Relaxed structures from a DFT study of a free-standing (101) film of 6 cation layers cut from tetragonal (P42/nmc) Hf0.5Zr0.5O2; indexed on a 3.6 × 3.6 × 5.2 Å cell, Hf and Zr in alternate planes, bare, doped with 1 La for Hf and 1 F for O per 45 Å² cell

They can include metastable forms, forms that only their symmetry keeps from distorting, and reference structures, such as a clean host or a free molecule. Many lattices were held, and may come from another functional. Learned potentials proposed many of the starting structures, and made any amorphous part.

A film (1 F, 11 Hf, 1 La, 47 O and 12 Zr atoms), relaxed in r2SCAN+rVV10:
72
Lattice="7.1594 0 0 3.5797 6.2971 0 0 0 30.7" pbc="T T F"
O 3.584 0.255 7.007
O 7.164 0.253 7.017
O 5.375 3.746 7.201
O 8.961 3.746 7.201
Hf 3.588 4.664 7.837
Hf 7.167 4.668 7.839
Zr 1.802 1.427 7.921
Zr 5.381 1.427 7.921
O 3.589 2.333 8.511
O 7.168 2.344 8.495
O 5.383 5.845 8.745
O 8.948 5.845 8.745
O 3.587 4.458 9.899
O 7.167 4.456 9.907
O 1.792 1.685 10.149
O 5.385 1.685 10.149
Hf 3.588 2.57 10.745
Hf 7.168 2.574 10.736
Zr 5.377 5.685 10.802
Zr 8.957 5.685 10.802
O 3.587 0.286 11.369
O 7.167 0.267 11.401
O 5.367 3.784 11.631
O 8.967 3.784 11.631
O 3.587 2.371 12.836
O 7.167 2.379 12.813
O 5.388 5.933 13.121
O 8.947 5.933 13.121
Hf 3.588 0.505 13.699
Hf 7.168 0.51 13.69
Zr 5.382 3.632 13.718
Zr 8.954 3.632 13.718
O 3.588 4.523 14.283
O 7.168 4.489 14.326
O 1.772 1.746 14.578
O 5.403 1.746 14.578
O 3.588 0.324 15.746
O 7.168 0.322 15.788
O 5.356 3.892 16.047
O 8.978 3.891 16.047
Hf 3.588 4.75 16.602
Zr 1.785 1.572 16.656
Zr 5.389 1.571 16.656
Hf 7.167 4.743 16.659
O 7.167 2.505 17.183
O 3.588 2.434 17.274
O 5.441 5.988 17.529
O 8.894 5.989 17.529
O 3.587 4.625 18.642
O 7.168 4.57 18.759
O 1.742 1.798 18.971
O 5.434 1.797 18.973
Hf 3.588 2.722 19.462
Hf 7.167 2.7 19.612
Zr 5.374 5.817 19.615
Zr 8.963 5.817 19.617
O 3.587 0.495 20.198
O 7.169 0.322 20.338
O 5.281 3.896 20.371
O 9.054 3.895 20.372
O 3.589 2.611 21.542
O 7.167 2.688 21.638
O 5.664 5.74 22.09
O 8.675 5.742 22.085
Hf 3.588 0.814 22.418
Zr 5.32 3.671 22.473
Zr 9.014 3.671 22.473
La 7.168 0.551 22.906
O 3.587 4.461 23.315
O 2.019 1.804 23.395
O 5.158 1.804 23.396
F 7.171 4.07 23.693

A film (1 F, 11 Hf, 1 La, 47 O and 12 Zr atoms), relaxed in r2SCAN+rVV10:
72
Lattice="7.1594 0 0 3.5797 6.2971 0 0 0 31.4" pbc="T T F"
O 3.518 0.18 7.02
O 7.129 0.183 7.028
O 5.321 3.671 7.216
O 8.907 3.679 7.214
Zr 1.742 1.342 7.929
Zr 5.326 1.372 7.937
Hf 3.533 4.592 7.851
Hf 7.117 4.596 7.852
O 3.533 2.259 8.52
O 7.114 2.272 8.51
O 5.329 5.769 8.767
O 8.899 5.783 8.751
O 3.531 4.384 9.911
O 7.124 4.386 9.92
O 1.737 1.615 10.164
O 5.33 1.621 10.164
Hf 3.529 2.499 10.751
Hf 7.116 2.504 10.762
Zr 5.323 5.623 10.822
Zr 8.895 5.619 10.806
O 3.531 0.22 11.386
O 7.106 0.192 11.406
O 5.331 3.722 11.649
O 8.915 3.72 11.646
O 3.544 2.313 12.838
O 7.15 2.297 12.836
O 8.874 5.86 13.137
O 5.332 5.886 13.156
Hf 7.086 0.427 13.713
Hf 3.534 0.46 13.737
Zr 5.283 3.571 13.729
Zr 8.89 3.58 13.722
O 3.509 4.469 14.288
O 7.087 4.392 14.363
O 1.812 1.71 14.627
O 5.343 1.697 14.584
O 3.688 0.217 15.785
O 7.113 0.282 15.766
O 5.231 3.802 16.066
O 8.91 3.88 16.135
Hf 7.018 4.641 16.613
Zr 5.287 1.53 16.68
Zr 1.674 1.6 16.676
Hf 3.506 4.746 16.722
O 7.063 2.478 17.19
O 3.49 2.296 17.373
O 5.362 5.961 17.422
O 9.137 6.047 17.697
O 3.784 4.433 18.744
O 7.145 4.593 18.691
O 1.574 1.759 19.013
O 5.367 1.933 19.206
Zr 5.293 5.841 19.479
Hf 3.414 2.572 19.656
Hf 7.095 2.827 19.718
Zr 8.827 5.832 19.736
O 3.454 0.462 20.084
O 7.155 0.236 20.426
O 8.996 3.865 20.414
O 5.629 4.325 20.782
O 3.831 2.489 21.726
O 7.056 2.559 21.738
O 8.736 6.018 21.916
Hf 6.986 0.57 22.478
O 1.763 1.03 22.736
Zr 5.421 3.664 22.7
La 8.996 3.64 22.828
Zr 3.709 0.712 23.018
O 3.847 4.947 23.129
O 6.882 4.932 23.462
O 5.619 1.643 23.606
F 3.233 2.281 24.38

A film (1 F, 11 Hf, 1 La, 47 O and 12 Zr atoms), relaxed in r2SCAN+rVV10:
72
Lattice="7.1594 0 0 3.5797 6.2971 0 0 0 31.1" pbc="T T F"
O 7.637 6.002 7.02
O 7.149 0.275 7.102
O 5.137 3.52 7.24
O 8.93 3.5 7.637
Zr 5.21 1.114 7.878
Hf 6.899 4.386 7.983
Hf 3.546 4.641 8.032
Zr 1.448 1.444 8.205
O 5.347 5.713 8.702
O 3.493 1.653 8.822
O 6.839 2.33 8.768
O 9.384 5.91 9.158
O 3.984 4.003 9.93
O 7.154 4.551 9.994
O 1.461 1.46 10.307
O 5.31 1.59 10.938
Hf 3.327 2.332 10.936
Zr 5.225 5.542 10.875
Hf 7.018 2.673 11.03
Zr 8.698 5.749 11.124
O 8.914 3.711 11.624
O 3.264 0.299 11.683
O 3.518 5.917 11.825
O 5.818 3.987 12.1
O 7.575 2.005 12.903
O 3.576 2.551 12.973
O 8.643 5.775 13.298
Zr 8.822 3.558 13.82
Hf 6.91 0.35 13.922
O 5.328 5.91 13.905
Hf 3.47 0.677 14.022
Zr 5.136 3.764 14.103
O 5.351 1.735 14.616
O 3.285 4.605 14.658
O 7.116 3.939 14.788
O 2.243 2.004 15.072
O 4.018 0.023 15.892
O 7.16 0.566 15.951
O 5.082 3.799 16.275
Zr 5.27 1.562 16.825
O 8.923 3.928 16.872
Hf 6.933 4.662 16.915
Hf 3.474 4.997 16.972
Zr 1.564 1.795 17.054
O 6.889 2.624 17.613
O 5.377 6.061 17.565
O 3.542 1.963 17.753
O 5.844 0.006 18.073
O 4.007 4.369 18.842
O 7.195 4.88 18.953
O 1.521 1.829 19.258
Zr 5.27 5.921 19.734
O 5.367 1.924 19.805
Hf 3.396 2.677 19.815
Hf 7.062 3.036 20.003
Zr 8.838 6.086 20.14
O 9.029 4.009 20.572
O 3.34 0.618 20.674
O 7.203 0.081 20.776
O 5.695 4.354 20.947
O 3.713 2.844 21.847
O 7.27 2.686 21.961
O 8.674 5.913 22.342
Zr 9.089 3.822 22.765
Hf 3.639 1.028 22.858
Zr 5.436 3.877 22.951
O 5.851 5.855 23.174
La 7.263 0.695 23.325
O 2.091 2.054 23.732
O 3.591 4.61 23.658
O 5.201 1.943 23.816
F 7.368 3.993 24.08

A film (1 F, 11 Hf, 1 La, 47 O and 12 Zr atoms), relaxed in r2SCAN+rVV10:
72
Lattice="7.1594 0 0 3.5797 6.2971 0 0 0 30.7" pbc="T T F"
O 3.569 0.223 7.001
O 7.171 0.222 6.978
O 5.362 3.707 7.184
O 8.926 3.724 7.173
Hf 3.563 4.638 7.82
Hf 7.149 4.631 7.813
Zr 1.762 1.38 7.893
Zr 5.338 1.414 7.905
O 3.552 2.322 8.464
O 7.145 2.292 8.498
O 5.345 5.811 8.727
O 8.958 5.819 8.72
O 3.572 4.424 9.895
O 7.144 4.428 9.87
O 1.786 1.644 10.136
O 5.333 1.664 10.122
Hf 3.554 2.545 10.724
Hf 7.145 2.537 10.723
Zr 5.351 5.659 10.786
Zr 8.935 5.653 10.773
O 7.133 0.27 11.334
O 3.573 0.221 11.398
O 5.376 3.749 11.616
O 8.915 3.761 11.605
O 7.176 2.345 12.822
O 3.534 2.351 12.789
O 5.322 5.91 13.095
O 8.964 5.875 13.121
Hf 3.571 0.465 13.676
Hf 7.137 0.489 13.691
Zr 5.356 3.612 13.689
Zr 8.924 3.613 13.702
O 7.12 4.509 14.242
O 3.579 4.419 14.377
O 5.329 1.735 14.524
O 1.807 1.701 14.571
O 7.097 0.308 15.728
O 3.665 0.265 15.753
O 8.847 3.875 16.026
O 5.433 3.809 16.109
Zr 1.753 1.578 16.61
Zr 5.318 1.571 16.618
Hf 3.554 4.674 16.629
Hf 7.141 4.759 16.69
O 3.512 2.492 17.02
O 7.149 2.327 17.421
O 5.378 5.984 17.408
O 9.01 5.957 17.523
O 3.521 4.491 18.739
O 7.302 4.53 18.829
O 5.157 1.79 18.926
O 1.826 1.956 19.244
Hf 6.98 2.586 19.602
Zr 8.953 5.809 19.567
La 5.334 5.825 19.728
Zr 3.565 2.746 19.942
O 6.849 0.638 20.516
O 3.819 0.311 20.724
O 5.458 3.641 20.695
O 9.509 4.354 20.92
O 7.675 2.709 21.617
O 3.623 2.469 22.019
O 5.226 5.975 22.164
Hf 3.382 0.503 22.722
Hf 7.294 1.075 22.652
Zr 5.337 3.812 22.821
Zr 9.115 3.793 22.849
F 9.091 6.177 22.788
O 7.196 4.788 23.355
O 1.84 1.729 23.646
O 5.933 2.145 23.671
O 3.656 4.421 23.722

A film (1 F, 11 Hf, 1 La, 47 O and 12 Zr atoms), relaxed in r2SCAN+rVV10:
72
Lattice="7.1594 0 0 3.5797 6.2971 0 0 0 30.8" pbc="T T F"
O 3.586 0.261 7.004
O 7.155 0.264 7.013
O 5.343 3.76 7.196
O 8.928 3.752 7.201
Hf 3.56 4.674 7.833
Hf 7.137 4.676 7.838
Zr 1.741 1.444 7.923
Zr 5.325 1.429 7.915
O 3.551 2.342 8.505
O 7.124 2.354 8.495
O 5.365 5.857 8.743
O 8.933 5.854 8.745
O 3.563 4.467 9.895
O 7.148 4.466 9.907
O 1.754 1.702 10.144
O 5.344 1.691 10.15
Hf 3.552 2.582 10.733
Hf 7.125 2.582 10.745
Zr 5.344 5.694 10.799
Zr 8.921 5.697 10.802
O 3.548 0.298 11.377
O 7.136 0.279 11.387
O 5.349 3.799 11.628
O 8.942 3.792 11.635
O 3.588 2.393 12.825
O 7.129 2.386 12.821
O 5.353 5.935 13.13
O 8.911 5.947 13.116
Hf 3.549 0.532 13.694
Hf 7.132 0.512 13.696
Zr 5.322 3.635 13.723
Zr 8.928 3.65 13.715
O 3.536 4.528 14.305
O 7.133 4.493 14.338
O 5.365 1.745 14.594
O 1.795 1.777 14.56
O 7.23 0.34 15.742
O 3.561 0.341 15.758
O 5.3 3.878 16.039
O 8.931 3.874 16.094
Zr 1.711 1.588 16.647
Hf 7.099 4.749 16.564
Zr 5.302 1.604 16.671
Hf 3.535 4.79 16.702
O 3.509 2.401 17.349
O 7.089 2.51 17.264
O 5.361 5.961 17.472
O 9.078 6.048 17.46
O 7.186 4.675 18.647
O 3.725 4.503 18.824
O 1.615 1.699 18.98
O 5.326 1.959 19.145
Zr 7.1 2.879 19.579
Zr 5.474 5.763 19.552
Hf 3.37 2.594 19.654
La 9.045 5.897 19.844
O 3.374 0.602 20.504
O 8.832 3.634 20.642
O 5.963 4.195 20.763
O 4.042 6.252 20.87
O 3.861 2.813 21.643
F 6.677 2.052 21.663
O 8.928 5.996 22.298
Hf 3.694 0.961 22.644
Zr 9.111 3.856 22.735
Hf 0.359 0.344 22.797
Zr 5.51 3.714 22.845
O 5.796 5.808 22.97
O 1.811 1.839 23.115
O 3.657 4.714 23.543
O 7.372 3.877 23.574
O 4.978 1.959 23.796

A film (1 F, 11 Hf, 1 La, 47 O and 12 Zr atoms), relaxed in r2SCAN+rVV10:
72
Lattice="7.1594 0 0 3.5797 6.2971 0 0 0 30.9" pbc="T T F"
O 3.926 0.145 7.015
O 7.163 0.296 7.34
O 5.316 3.939 7.26
O 8.943 3.674 7.363
Hf 3.557 4.603 7.948
Hf 7.096 4.701 8.046
Zr 5.273 1.246 8.064
Zr 1.589 1.615 8.147
O 7.002 2.521 8.623
O 3.545 2.277 8.67
O 5.652 6.009 8.915
O 8.881 5.74 9.005
O 3.786 4.474 9.923
O 5.357 1.628 10.331
O 1.635 1.812 10.284
O 7.121 4.47 10.256
Hf 3.542 2.596 10.876
Hf 7.023 2.571 10.949
Zr 5.341 5.681 10.933
Zr 8.809 5.758 11.06
O 3.477 0.458 11.471
O 7.124 0.253 11.598
O 5.178 3.754 11.822
O 9.224 3.859 11.792
O 7.181 2.674 12.982
O 3.564 2.405 13.104
O 8.608 5.717 13.406
O 5.645 5.684 13.469
Zr 9.008 3.619 13.845
Zr 5.275 3.628 13.915
La 7.145 0.493 14.059
Hf 3.542 0.632 14.13
O 3.541 4.439 14.688
O 1.863 1.818 14.952
O 5.269 1.803 14.952
F 7.173 4.077 14.962
O 3.576 0.193 16.084
O 7.156 0.349 16.403
O 5.325 3.918 16.554
O 8.962 3.888 16.643
Zr 1.743 1.628 17.114
Zr 5.367 1.609 17.106
Hf 3.567 4.732 17.121
Hf 7.14 4.739 17.212
O 3.571 2.385 17.726
O 7.122 2.531 17.704
O 5.506 6.052 18.03
O 8.804 6.053 18.024
O 3.59 4.614 19.16
O 7.159 4.583 19.273
O 1.74 1.875 19.449
O 5.371 1.872 19.472
Hf 3.551 2.716 20.037
Hf 7.134 2.709 20.091
Zr 5.353 5.844 20.099
Zr 8.898 5.84 20.094
O 7.124 0.426 20.714
O 3.546 0.488 20.68
O 8.997 3.947 20.946
O 5.365 3.956 20.964
O 7.2 2.547 22.125
O 3.605 2.571 22.093
O 5.347 6.133 22.345
O 8.889 6.093 22.333
Hf 7.069 0.631 22.896
Hf 3.516 0.728 22.925
Zr 5.379 3.748 23.038
Zr 8.95 3.738 23.035
O 3.571 4.751 23.64
O 7.143 4.695 23.662
O 5.407 1.838 23.84
O 1.915 1.88 23.885

A film (1 F, 11 Hf, 1 La, 47 O and 12 Zr atoms), relaxed in r2SCAN+rVV10:
72
Lattice="7.1594 0 0 3.5797 6.2971 0 0 0 30.8" pbc="T T F"
O 3.964 0.103 6.979
O 5.354 3.898 7.225
O 7.2 0.254 7.304
O 8.981 3.633 7.328
Hf 3.595 4.562 7.913
Zr 5.31 1.204 8.029
Hf 7.134 4.659 8.011
Zr 1.627 1.574 8.113
O 3.583 2.235 8.636
O 7.039 2.479 8.587
O 5.689 5.967 8.88
O 8.918 5.698 8.972
O 3.823 4.432 9.889
O 1.672 1.77 10.249
O 7.158 4.427 10.222
O 5.395 1.586 10.297
Hf 3.579 2.554 10.843
Hf 7.061 2.529 10.915
Zr 5.378 5.638 10.898
Zr 8.847 5.716 11.027
O 3.514 0.416 11.435
O 7.163 0.211 11.566
O 5.215 3.713 11.789
O 9.261 3.817 11.758
O 7.218 2.632 12.95
O 3.601 2.362 13.071
O 5.683 5.642 13.437
O 8.645 5.676 13.372
Zr 9.046 3.577 13.811
Zr 5.313 3.586 13.882
La 7.183 0.45 14.028
Hf 3.579 0.59 14.1
O 3.579 4.396 14.656
O 1.901 1.777 14.922
O 5.306 1.76 14.92
F 7.211 4.036 14.93
O 3.61 0.153 16.054
O 7.189 0.306 16.372
O 5.365 3.874 16.523
O 9 3.847 16.612
Zr 1.786 1.587 17.085
Zr 5.407 1.563 17.075
Hf 3.606 4.689 17.089
Hf 7.18 4.697 17.182
O 3.613 2.346 17.694
O 7.164 2.488 17.676
O 5.535 6.007 17.997
O 8.83 6.012 17.997
O 3.603 4.575 19.129
O 7.183 4.54 19.246
O 1.789 1.835 19.417
O 5.414 1.821 19.44
Hf 3.603 2.676 20.014
Hf 7.18 2.661 20.047
Zr 5.407 5.793 20.066
Zr 8.962 5.799 20.069
O 3.6 0.44 20.657
O 7.189 0.389 20.682
O 5.345 3.903 20.919
O 9.01 3.903 20.922
O 3.597 2.517 22.076
O 7.173 2.519 22.08
O 5.41 6.058 22.308
O 8.963 6.067 22.302
Hf 7.196 0.616 22.871
Hf 3.612 0.657 22.883
Zr 5.387 3.695 23.003
Zr 8.967 3.698 23.003
O 3.6 4.693 23.612
O 7.183 4.66 23.623
O 1.801 1.8 23.814
O 5.368 1.804 23.821

A film (1 F, 11 Hf, 1 La, 47 O and 12 Zr atoms), relaxed in r2SCAN+rVV10:
72
Lattice="7.1594 0 0 3.5797 6.2971 0 0 0 30.9" pbc="T T F"
O 3.523 0.21 6.997
O 7.14 0.219 7.014
O 5.397 3.696 7.215
O 8.973 3.727 7.208
Hf 3.597 4.633 7.84
Zr 1.87 1.373 7.908
Zr 5.449 1.434 7.928
Hf 7.179 4.637 7.852
O 3.616 2.3 8.501
O 7.217 2.299 8.515
O 8.927 5.831 8.741
O 5.366 5.817 8.757
O 3.598 4.427 9.896
O 7.128 4.42 9.913
O 1.849 1.634 10.172
O 5.401 1.686 10.159
Hf 7.224 2.526 10.752
Hf 3.613 2.556 10.766
Zr 5.407 5.679 10.822
Zr 8.996 5.683 10.779
O 3.641 0.219 11.442
O 7.182 0.265 11.354
O 8.963 3.782 11.582
O 5.332 3.775 11.689
O 3.46 2.321 12.839
O 7.253 2.336 12.814
O 9.042 5.88 13.147
O 5.372 6.036 13.162
Zr 8.984 3.656 13.646
Hf 3.673 0.434 13.725
Zr 5.384 3.651 13.736
Hf 7.19 0.527 13.787
O 7.159 4.546 14.14
O 3.628 4.463 14.376
O 5.366 1.723 14.477
O 1.685 1.903 14.771
O 3.495 0.266 15.884
O 7.234 0.287 15.906
F 8.896 4.346 15.917
O 5.447 3.978 16.179
Zr 1.825 1.471 16.728
La 5.375 1.624 16.813
Hf 3.674 4.762 16.91
Zr 7.094 4.799 17.055
O 3.307 2.746 17.235
O 7.489 2.692 17.515
O 5.368 5.975 17.764
O 8.943 5.752 17.876
O 3.756 4.584 19.008
O 6.935 4.566 19.139
O 1.976 1.681 19.35
O 5.404 1.968 19.29
Hf 7.363 2.626 19.755
Zr 9.086 5.783 19.912
Hf 3.642 2.743 20.028
Zr 5.414 5.827 19.999
O 7.178 0.521 20.452
O 3.762 0.34 20.621
O 8.999 3.893 20.635
O 5.026 4.047 21.033
O 7.136 2.69 21.803
O 3.328 2.406 22.041
O 9.169 5.905 22.229
O 5.386 6.261 22.237
Hf 3.816 0.482 22.704
Hf 7.21 0.933 22.752
Zr 8.997 3.713 22.9
Zr 5.337 3.802 22.991
O 7.148 4.806 23.494
O 5.355 1.769 23.569
O 3.611 4.458 23.725
O 1.286 2.067 23.903

A film (1 F, 11 Hf, 1 La, 47 O and 12 Zr atoms), relaxed in r2SCAN+rVV10:
72
Lattice="7.1594 0 0 3.5797 6.2971 0 0 0 31.1" pbc="T T F"
O 3.17 0.031 6.992
O 8.956 3.852 7.235
O 7.109 0.199 7.323
O 5.332 3.573 7.353
Hf 3.555 4.504 7.928
Zr 1.842 1.134 8.05
Hf 7.18 4.601 8.031
Zr 5.531 1.522 8.138
O 7.284 2.424 8.613
O 3.567 2.169 8.653
O 8.616 5.919 8.896
O 5.38 5.638 9.001
O 3.296 4.358 9.896
O 7.16 4.382 10.243
O 1.766 1.529 10.336
O 5.484 1.717 10.268
Hf 3.57 2.506 10.869
Hf 7.255 2.481 10.931
Zr 8.946 5.581 10.912
Zr 5.484 5.681 11.063
O 3.661 0.369 11.486
O 7.153 0.139 11.59
O 9.093 3.679 11.839
O 5.056 3.764 11.753
O 7.085 2.541 12.952
O 3.552 2.326 13.104
O 5.667 5.631 13.358
O 8.647 5.606 13.509
Zr 5.298 3.505 13.785
Zr 9.018 3.571 13.969
La 7.134 0.403 14.066
Hf 3.571 0.541 14.111
O 3.662 4.34 14.721
F 7.083 3.944 14.886
O 1.819 1.744 14.953
O 5.234 1.708 14.967
O 3.303 0.004 16.028
O 8.941 4.127 16.39
O 7.087 0.277 16.457
O 5.47 3.787 16.677
Hf 3.65 4.568 17.033
Zr 1.851 1.388 17.066
Zr 5.5 1.672 17.131
O 3.557 2.375 17.302
Hf 7.212 4.707 17.268
O 7.364 2.501 17.765
O 5.394 5.892 18.089
O 8.534 6.215 18.146
O 3.235 4.371 19.032
O 5.374 2.27 19.339
O 7.122 4.555 19.42
O 2.027 1.786 19.454
Hf 7.334 2.568 19.976
Zr 9.047 5.673 20.055
Zr 5.541 5.969 20.145
O 7.184 0.446 20.193
Hf 3.666 2.763 20.247
O 3.815 0.538 20.791
O 8.912 3.795 21.073
O 4.927 4.271 21.174
O 6.751 2.43 21.95
O 1.815 0.325 22.335
O 9.219 6.025 22.325
O 3.538 2.574 22.377
Hf 3.862 0.571 22.873
Zr 5.337 3.699 23.1
Zr 9.109 3.908 23.129
Hf 7.243 0.91 23.195
O 7.134 4.859 23.491
O 3.724 4.789 23.869
O 5.321 1.732 23.977
O 8.389 2.303 24.108
